When a neutral O self-interstitial in tetragonal Mg6CrMnO8 (#123) (supercell of 32 atoms) is calculated with LDA, the electronic density of states near the Fermi level (within about 0.4 eV) is 0.059 states/eV per atom, the degree of spin polarisation around EF is 92.87 %, the total spin moment per cell is 16 μ_B and the largest atomic spin magnetic moment is 4.626 μ_B.

When Sr incorporated on the Ca sublattice in rhombohedral BaCa (#166) (1 in every 16 substituted) is calculated with HSE06, the electronic density of states near the Fermi level (within about 0.4 eV) is 1.195 states/eV per atom.

We ran r2SCAN on 3R-copper(I) gallium oxide and found that its median optical excitation energy is 5.864 eV.

We ran GAM on AgBi2S3F (P21/m) and found that its calculated min. direct gap is 1.530 eV.

We ran r2SCAN+SOC on a neutral Al vacancy in hexagonal Hf4ZnAlN2 (#187) (32-atom supercell, referenced to the pure elements) (remark: doubtful: it includes the strain energy of another functional's geometry) and found that its formation enthalpy is 3.38 eV.

We ran PBEsol on an orthorhombic Sr6Zn5Al(010) slab (#65) (slab thickness = 16.2 Å) and found that its workfunction is 2.78 eV.

When Mg2Ag2In (P4/mbm) is calculated with r2SCAN+SOC, the formation energy per atom is -0.15 eV/atom.

When Mo incorporated on the Bi sublattice in trigonal Pd2BiTe3 (#164) (1 in every 6 substituted) is calculated with HSE06, the energy of substitution is 2.67 eV.

We ran HSE06 on Zr substituting for Ta in TaCrGaC (P-6m2) (1 in 8) and found that its electronic density of states near the Fermi level (within about 0.4 eV) is 0.276 states/eV per atom, its degree of spin polarisation around EF is 34.19 %, its total spin moment per cell is 17.11 μ_B and its largest atomic spin magnetic moment is 2.398 μ_B.

When a trigonal PdAuIn2(10-10) slab (#164) (slab thickness = 7.3 Å) is calculated with r2SCAN, the electronic density of states near the Fermi level (within about 0.2 eV) is 0.446 states/eV per atom.

When As substituting for Pb (5-fold site) in Cs3NaPb4 (P21/m) (1 in 16) is calculated with r2SCAN (remark: doubtful), the energy of substitution is 0.17 eV.

We ran HSE06 on a tetragonal TaNbMo2(110) slab (#123) (slab thickness = 6.8 Å) (remark: doubtful: it includes the strain energy of another functional's geometry) and found that its surface energy is 3.06 J m⁻².

When monoclinic Na2UO3 (#12) is calculated with PBEsol, the volume per atom is 14.0 Å3/atom.

We ran LDA on a cubic ScNbRuRh(110) slab (#216) (slab thickness = 13.4 Å) (remark: doubtful: it includes the strain energy of another functional's geometry) and found that its surface energy is 2.19 J m⁻².

When a neutral Ni vacancy (site 3 of 3) in hexagonal TaNi7 (#187) (supercell of 24 atoms) is calculated with HSEsol, the electronic density of states near the Fermi level (within about 0.4 eV) is 0.699 states/eV per atom.

When Ti incorporated on the Ir sublattice in monoclinic CuIrS2 (#11) (1 in every 8 substituted) is calculated with PBEsol (remark: doubtful: the moment doesn't fit the electron count, so bands are partly filled on this k-mesh), the total spin moment per cell is 0.809 μ_B and the largest atomic spin magnetic moment is 0.428 μ_B.